AlBiCl6 (space group P312) by SevenNet-0+D3(BJ) (machine-learned potential) -> second-order elastic constant C$_{44}$ 2.35 GPa, isotropic Poisson ratio (VRH) 0.318
GdOH (space group P4/nmm) by HSE06 -> second-order elastic constant C$_{44}$ 90.77 GPa, maximum spin magnetic moment on a single atom 6.942 μB, isotropic Poisson ratio (VRH) 0.230, polycrystalline longitudinal sound velocity 5.514 km s⁻¹, transverse sound velocity v$_{t}$ of the polycrystalline aggregate 3.264 km s⁻¹, Debye temperature from elastic constants 479.6 K
Hf$_{2}$CO (space group P4/nmm) by PBEsol -> second-order elastic constant C$_{44}$ 39.49 GPa
InAl$_{3}$BAs$_{5}$ (space group R3m) by PET-OMat-S (machine-learned potential) -> second-order elastic constant C$_{44}$ 32.18 GPa, isotropic Poisson ratio (VRH) 0.275, Vickers hardness (empirical model) 5.358 GPa, polycrystalline longitudinal sound velocity 5.194 km s⁻¹, transverse sound velocity v$_{t}$ of the polycrystalline aggregate 2.894 km s⁻¹, Debye temperature from elastic constants 338.4 K
ZrRuNiAl (space group F-43m) by r2SCAN -> second-order elastic constant C$_{44}$ 84.80 GPa, isotropic Poisson ratio (VRH) 0.373, polycrystalline longitudinal sound velocity 5.660 km s⁻¹, transverse sound velocity v$_{t}$ of the polycrystalline aggregate 2.544 km s⁻¹, Debye temperature from elastic constants 347.8 K
Mg5Se2Te3 (space group R3m) by MACE-MPA-0+D3(BJ) (machine-learned potential) -> second-order elastic constant C$_{44}$ 11.36 GPa, isotropic Poisson ratio (VRH) 0.368, polycrystalline longitudinal sound velocity 4.276 km s⁻¹, transverse sound velocity v$_{t}$ of the polycrystalline aggregate 1.956 km s⁻¹, Debye temperature from elastic constants 211.0 K
magnesium telluride (space group R3m) by PET-OMAD-S (machine-learned potential) -> second-order elastic constant C$_{44}$ 9.64 GPa, isotropic Poisson ratio (VRH) 0.369, polycrystalline longitudinal sound velocity 3.708 km s⁻¹, transverse sound velocity v$_{t}$ of the polycrystalline aggregate 1.687 km s⁻¹, Debye temperature from elastic constants 175.9 K
Mg$_{3}$Ru$_{2}$Ag (space group P4/mmm) by SevenNet-l3i5 (machine-learned potential) -> second-order elastic constant C$_{44}$ 34.96 GPa, isotropic Poisson ratio (VRH) 0.354
Na$_{2}$SrGeBr$_{6}$ (space group R3) by PET-OMAD-S (machine-learned potential) -> second-order elastic constant C$_{44}$ 9.90 GPa, isotropic Poisson ratio (VRH) 0.347, polycrystalline longitudinal sound velocity 2.928 km s⁻¹, transverse sound velocity v$_{t}$ of the polycrystalline aggregate 1.418 km s⁻¹, Debye temperature from elastic constants 150.9 K
Mg$_{4}$As$_{2}$O (space group I4/mmm) by MACE-MPA-0 (machine-learned potential) -> second-order elastic constant C$_{44}$ 43.89 GPa, isotropic Poisson ratio (VRH) 0.274, polycrystalline longitudinal sound velocity 6.065 km s⁻¹, transverse sound velocity v$_{t}$ of the polycrystalline aggregate 3.384 km s⁻¹, Debye temperature from elastic constants 438.5 K
Y$_{4}$CNO$_{2}$ (space group I4/mmm) by MACE-MPA-0 (machine-learned potential) -> second-order elastic constant C$_{44}$ 94.56 GPa, isotropic Poisson ratio (VRH) 0.218, polycrystalline longitudinal sound velocity 7.003 km s⁻¹, transverse sound velocity v$_{t}$ of the polycrystalline aggregate 4.208 km s⁻¹, Debye temperature from elastic constants 564.0 K
YFClI (space group R3m) by SevenNet-l3i5+D3(BJ) (machine-learned potential) -> second-order elastic constant C$_{44}$ 4.00 GPa, isotropic Poisson ratio (VRH) 0.299
TiWNiAl (space group F$\bar{4}$3m) by optPBE-vdW -> second-order elastic constant C$_{44}$ 53.06 GPa, direction-averaged ω$_{p}$ 3.802 eV, directionally averaged resistivity–mean free path product 8.330 10⁻¹⁶ Ω m², isotropic Poisson ratio (VRH) 0.382, polycrystalline longitudinal sound velocity 4.904 km s⁻¹, transverse sound velocity v$_{t}$ of the polycrystalline aggregate 2.147 km s⁻¹
Rb$_{2}$AuCuTe$_{2}$ (space group P$\bar{6}$m2) by MACE-MPA-0 (machine-learned potential) -> second-order elastic constant C$_{44}$ 10.18 GPa, isotropic Poisson ratio (VRH) 0.258, polycrystalline longitudinal sound velocity 2.930 km s⁻¹, transverse sound velocity v$_{t}$ of the polycrystalline aggregate 1.673 km s⁻¹, Debye temperature from elastic constants 170.8 K
PtRhCu6 (space group P4/mmm) by MACE-MPA-0 (machine-learned potential) -> second-order elastic constant C$_{44}$ 90.75 GPa, isotropic Poisson ratio (VRH) 0.333, polycrystalline longitudinal sound velocity 4.487 km s⁻¹, transverse sound velocity v$_{t}$ of the polycrystalline aggregate 2.244 km s⁻¹, Debye temperature from elastic constants 320.1 K
In2S2Te (space group I41md) by PET-OMAD-S (machine-learned potential) -> second-order elastic constant C$_{44}$ 11.05 GPa, isotropic Poisson ratio (VRH) 0.246, polycrystalline longitudinal sound velocity 2.689 km s⁻¹, transverse sound velocity v$_{t}$ of the polycrystalline aggregate 1.560 km s⁻¹, Debye temperature from elastic constants 164.3 K